Task: estimate the r2SCAN result for MgPt$_2$Ni (C2/m, No. 12).
Answer: volume 14 Å³ per atom

Q: What does r2SCAN give for Sc$_7$InN$_8$ (Cmmm, No. 65)?
A: The volume is 12 Å³ per atom.

Task: estimate the LDA result for ZrNb$_2$C$_2$ (Immm, No. 71).
Answer: volume 14 Å³ per atom

Q: What does rSCAN give for W$_2$AlSb$_3$ (P-4m2, No. 115)?
A: The volume is 20 Å³ per atom.